Simulation summary

Within PBEsol, Sn-site Ga in cubic AgSn$_{2}$ in No. 225 (site fraction 1/16) (remark: doubtful) is found to have a density of states within about 0.4 eV of the Fermi energy of 0.475 states/eV per atom.
Within PET-MAD-S 1.6 (machine-learned potential), orthorhombic Ru$_{2}$RhPt in No. 25 is found to have an arithmetic mean of the Voigt and Reuss shear moduli of 115.9 GPa, a VRH-averaged elastic modulus E of 306.3 GPa and a Poisson's ratio ν$_{H}$ in the Hill approximation of 0.321.
Within LDA, the rock-salt InN(0 0 1) surface in No. 225 (thickness t = 4.7 Å) (remark: doubtful: it includes the strain energy of another functional's geometry) is found to have a surface energy per unit area of 1.06 J/m^2.
trigonal ordered NbWS$_{1.5}$Se$_{2.5}$ in No. 156 was studied in PBE+D3(BJ), where its lattice parameter a equals 3.298 Å and its lattice parameter c equals 24.92 Å.
Within PBEsol+D3(BJ), a sheet of CuInTe2 in P-4m2 (3 layers) is found to have an electron affinity of 3.95 eV.
Within PBE+D3(BJ), a two-dimensional (2D) nanosheet of rhombohedral ordered InSe$_{0.5}$S$_{0.5}$ in No. 160 (number of layers: 2) is found to have an energy of cleavage of 0.31 J/m^2.
The (100) surface of MnP-type WP in Pnma (11.5 Å film) was studied in PBE, where its surface energy per unit area equals 2.22 J/m^2.
Within PBEsol, N-site O (site 3 of 3) in trigonal Ga$_{3}$AlN$_{3}$As in No. 156 (site fraction 1/12) (remark: doubtful: it includes the strain energy of another functional's geometry) is found to have a substitution energy E$_{sub}$ of -1.15 eV.
Within r²SCAN, B2 TaMo is found to have an average volume per atom of 16.6 Å3/atom.
Within WC, a neutral Ge vacancy in LaCu2Ge2 in I4/mmm (25-atom cell, from the pure elements) (remark: doubtful: it includes the strain energy of another functional's geometry) is found to have an energy of formation of 2.28 eV.
Within r²SCAN, the (100) surface of Sc2In2AlN5 in C2/m (13.7 Å film) is found to have a ⟨d$_{NN}$⟩ of 2.139 Å, a slab thickness between the outermost nuclei of 12.79 Å and a smallest interatomic separation of 1.879 Å.
A two-dimensional (2D) nanosheet of trigonal WSSe in No. 164 (number of layers: 2) was studied in LDA (remark: doubtful: it includes the strain energy of another functional's geometry), where its energy of cleavage equals 0.33 J/m^2.
A neutral Zn monovacancy in trigonal ordered Mg$_{0.5}$Zn$_{0.5}$O in No. 156 (biaxial ε$_{∥}$ = -1% on (0001), 36 atoms/cell) was studied in WC, where its total spin magnetic moment of the cell equals 2 μB and its maximum local spin moment equals 0.328 μB.
Within PBE+D3(BJ), 3R-MoS$_{2}$ in No. 160 is found to have a lattice parameter a of 3.152 Å, a lattice parameter c of 17.96 Å, a D$_{calc}$ of 5.162 g/cc, a ⟨d$_{NN}$⟩ of 2.399 Å and an average bond length from S to its 3 closest atoms of 2.399 Å. Measurements on it find a = 3.166 Å (3R-MoS2 type) and a density of 5.0098 g/cm³ (3R, single crystal).
Within PET-OMat-S (machine-learned potential), CsCl-type ScAl is found to have an average volume per atom of 19.3 Å3/atom.
the hexagonal MoP(11$\bar{2}$0) surface (thickness t = 8.1 Å) was studied in PBE, where its ⟨d$_{NN}$⟩ equals 2.422 Å, its slab thickness between the outermost nuclei equals 6.752 Å and its smallest interatomic separation equals 2.390 Å.
A two-dimensional (2D) nanosheet of ordered Bi$_{3}$SbSe$_{5.5}$S$_{0.5}$ was studied in MACE-MPA-0 (machine-learned potential), where its ΔE$_{mix}$ vs. isostructural 2D Bi$_{3}$SbSe$_{6}$ and 2D Bi$_{3}$SbS$_{6}$ equals 0.582 meV atom⁻¹.
Within LDA, a two-dimensional (2D) nanosheet of tetradymite-type Sb$_{2}$SeTe$_{2}$ (number of layers: 3) is found to have an electron affinity of 4.71 eV.
The (001) surface of Ti3CuAl2 in P2/m (6.8 Å film) was studied in PBEsol, where its density of states within about 0.2 eV of the Fermi energy equals 1.357 states/eV per atom and its maximum local spin moment equals 0.002 μB.
Within PBEsol, the hexagonal ZrN(10$\bar{1}$0) surface in No. 194 (thickness t = 5.5 Å) is found to have a workfunction of 2.81 eV. When ZrN (Fm-3m) is measured, the work function is 3.9 eV.
the Ge-I(1 1 0) surface (d$_{slab}$ = 8.0 Å, hydrogen termination) was studied in MACE-MPA-0 (machine-learned potential), where its surface energy referenced to the bulk and molecular H$_{2}$ equals 0.342 J/m^2.
A two-dimensional (2D) nanosheet of TiS$_{3}$ was studied in PBEsol, where its electron affinity equals 5.16 eV.
Within PET-OMat-S (machine-learned potential), cubic TiCo$_{2}$Hg in No. 225 is found to have an average volume per atom of 14.0 Å3/atom.
Within PBEsol, a neutral O vacancy in BaNb3O6 in Cm (30-atom cell) is found to have a density of states within about 0.4 eV of the Fermi energy of 0.447 states/eV per atom.
Within LDA, Zn-site Al (site 2 of 6) in trigonal Zn$_{6}$S$_{5}$Te in No. 156 (site fraction 1/18) is found to have a computed energy gap between occupied and unoccupied states of 0.000 eV.
the theta-Al$_{2}$O$_{3}$(1 0 0) surface (thickness t = 17.4 Å) was studied in LDA, where its electron affinity equals 2.96 eV. Measurements on Al2O3 (phase not stated) find an electron affinity of 1.92 eV.
Ti-site Ta in orthorhombic ordered TiSi$_{0.5}$Ge$_{0.5}$O$_{4}$ in No. 71 (site fraction 1/6) was studied in LAK, where its maximum local spin moment equals 0.273 μB.
The (10-11) surface of Nb2WMo2 in R-3m (11.3 Å film) was studied in LDA, where its workfunction equals 3.23 eV.
LaTiGe2 in Cmcm was studied in PBEsol, where its formation enthalpy equals -0.74 eV per atom.
HfTiSi2 in Pmc21 was studied in r2SCAN+SOC, where its computed E$_{g}$ equals 0.00 eV.
orthorhombic ordered Ga$_{0.2}$Al$_{0.8}$Sb in No. 44 was studied in r²SCAN, where its lattice parameter a equals 4.370 Å, its lattice constant b equals 21.83 Å, its lattice parameter c equals 6.169 Å, its D$_{calc}$ equals 4.438 g/cc, its ⟨d$_{NN}$⟩ equals 2.670 Å and its average bond length from Al to its 4 closest atoms equals 2.676 Å.
Within PBEsol, the tetragonal Nb$_{2}$CrFe(1 1 0) surface in No. 123 (thickness t = 4.3 Å) is found to have a density of states within about 0.2 eV of the Fermi energy of 1.286 states/eV per atom, an electron spin polarization in an energy window around E$_{F}$ of -23.30 % and a maximum local spin moment of 1.218 μB.